{"formula": "ordered In0.5Al0.5Se0.25S0.75", "sg": "C2/m", "case": "ordered C2/m structure with 60% unlike-atom pairs", "xc": "LDA", "DOS within ~0.4 eV of EF [states/eV per atom]": 0.087}
{"formula": "Hf2Si6C7Ge", "sg": "R3m", "xc": "GFN1-xTB (tight binding)", "DOS within ~0.4 eV of EF [states/eV per atom]": 0.274}
{"formula": "NbW3S4Se4", "sg": "Imm2", "case": "ε_[001] = +3%, uniaxial", "xc": "r2SCAN+D3(BJ)", "DOS within ~0.4 eV of EF [states/eV per atom]": 0.291, "energy relative to the unstrained structure [meV/atom]": 10.63, "σ (uniaxial, tension positive) [GPa]": 5.539}
{"formula": "MgY2Zn2Cd2", "sg": "P-1", "xc": "WC", "DOS within ~0.4 eV of EF [states/eV per atom]": 0.603}
{"formula": "PbHg3Te4", "sg": "Cm", "xc": "rMS-RPBEl", "remark": "doubtful: a label or description may not fit the structure that was computed", "DOS within ~0.4 eV of EF [states/eV per atom]": 0.232}
{"formula": "Bi3Se3O", "sg": "P63/m", "xc": "OFR2", "remark": "doubtful", "DOS within ~0.4 eV of EF [states/eV per atom]": 0.309}
{"formula": "ordered Ta4CoAl0.5Ga0.5", "sg": "P422", "case": "ε_biax = -3% in the (001) plane", "xc": "HISS", "DOS within ~0.4 eV of EF [states/eV per atom]": 0.518, "energy relative to the unstrained structure [meV/atom]": 45.99, "average in-plane stress (tensile positive) [GPa]": -15.75}
{"formula": "ZrMo2SnSe8", "sg": "P2/m", "case": "at 1 GPa", "xc": "v2-sregTM", "DOS within ~0.4 eV of EF [states/eV per atom]": 0.435}
{"formula": "La5Nb2O12", "sg": "C2/m", "xc": "optPBE-vdW", "remark": "doubtful: the cell may not be fully relaxed", "DOS within ~0.4 eV of EF [states/eV per atom]": 0.111}
{"formula": "Ti2V2SSe7", "sg": "P3m1", "case": "on the lattice of Ti2Mo2SSe7", "xc": "vdW-DF2", "DOS within ~0.4 eV of EF [states/eV per atom]": 0.459, "DOS spin polarization near EF [%]": -13.04, "largest single-site spin moment (m_max) [Bohr magnetons]": 1.137}
{"formula": "ordered Zr0.5Ti0.5MoSi", "sg": "Pmn21", "xc": "HSE06", "DOS within ~0.4 eV of EF [states/eV per atom]": 0.359}
{"formula": "InGaAs2", "sg": "P4/mmm", "xc": "PBEsol", "DOS within ~0.4 eV of EF [states/eV per atom]": 0.538}
{"formula": "In5AlN3As3", "sg": "P3m1", "xc": "TM", "DOS within ~0.4 eV of EF [states/eV per atom]": 0.093}
{"formula": "Mn3Co13", "sg": "Cmm2", "xc": "PBEsol", "remark": "doubtful", "DOS within ~0.4 eV of EF [states/eV per atom]": 1.285, "DOS spin polarization near EF [%]": -6.49, "largest single-site spin moment (m_max) [Bohr magnetons]": 1.518}
{"formula": "C20H20F6O4PS12", "sg": "P-1", "case": "ε_[010] = +0.75%, uniaxial", "xc": "r2SCAN+D4", "DOS within ~0.4 eV of EF [states/eV per atom]": 0.068}
{"formula": "ordered Ta0.5Nb0.5S2", "sg": "P-3m1", "case": "ε_biax = +1% in the (0001) plane", "xc": "HSE12s", "DOS within ~0.4 eV of EF [states/eV per atom]": 0.602}
{"formula": "HfMoSn2S8", "sg": "C2/m", "case": "ε_biax = +1.6% in the (001) plane", "xc": "r2SCAN-L", "DOS within ~0.4 eV of EF [states/eV per atom]": 0.462}
{"formula": "HfCuSn", "sg": "Pnma", "xc": "MS-B86bl", "DOS within ~0.4 eV of EF [states/eV per atom]": 0.394}
{"formula": "Ti8Fe3Ag", "sg": "P4/mmm", "xc": "PBEsol", "DOS within ~0.4 eV of EF [states/eV per atom]": 0.984}
{"formula": "TaMoCN", "sg": "P3m1", "case": "biaxially strained by +1% in the (0001) plane, cell otherwise fixed", "xc": "PBEsol", "DOS within ~0.4 eV of EF [states/eV per atom]": 0.413, "energy relative to the unstrained structure [meV/atom]": 5.105, "average in-plane stress (tensile positive) [GPa]": 7.776}
{"formula": "ZrPdSb", "sg": "Pnma", "xc": "r2SCAN", "DOS within ~0.4 eV of EF [states/eV per atom]": 0.465}
{"formula": "Nb4Ge4BiSb3", "sg": "I4mm", "xc": "r2SCAN", "DOS within ~0.4 eV of EF [states/eV per atom]": 0.259}
{"formula": "Cu2ZnSnS3Se", "sg": "Cc", "xc": "optB88-vdW", "DOS within ~0.4 eV of EF [states/eV per atom]": 0.319}
{"formula": "Pb3In2Zn2P4", "sg": "P-3m1", "xc": "PBEsol", "DOS within ~0.4 eV of EF [states/eV per atom]": 0.283}
{"formula": "NbPdSi", "sg": "Pnma", "case": "-1% uniaxial strain along [100]", "xc": "r2SCAN", "DOS within ~0.4 eV of EF [states/eV per atom]": 0.534, "energy relative to the unstrained structure [meV/atom]": 0.917, "σ (uniaxial, tension positive) [GPa]": -1.972}
{"formula": "TaMoRu2Ni2Si6", "sg": "Cm", "xc": "LAK", "DOS within ~0.4 eV of EF [states/eV per atom]": 0.362}
{"formula": "LaSc2O4", "sg": "Cmcm", "xc": "vdW-DF-cx", "DOS within ~0.4 eV of EF [states/eV per atom]": 0.275}
{"formula": "MgV3Fe8", "sg": "R3m", "case": "lattice fixed to that of MgTa3Fe8", "xc": "r2SCAN", "remark": "doubtful", "DOS within ~0.4 eV of EF [states/eV per atom]": 0.735, "DOS spin polarization near EF [%]": -13.18, "largest single-site spin moment (m_max) [Bohr magnetons]": 2.592}
{"formula": "Sb2As2Te3", "sg": "Pm", "case": "1.5 GPa", "xc": "rev-vdW-DF2", "DOS within ~0.4 eV of EF [states/eV per atom]": 0.198}
{"formula": "VCu2", "sg": "Cmcm", "xc": "WC", "DOS within ~0.4 eV of EF [states/eV per atom]": 0.932}
{"formula": "In2Se", "sg": "Pnnm", "case": "4 GPa", "xc": "PBEsol", "DOS within ~0.4 eV of EF [states/eV per atom]": 0.300}
{"formula": "Ag3Te6BrCl2", "sg": "P1", "case": "at 3 GPa", "xc": "SG4", "remark": "doubtful: the average over energy may be far from the value at the Fermi level itself, and can even change the other way", "DOS within ~0.4 eV of EF [states/eV per atom]": 0.242}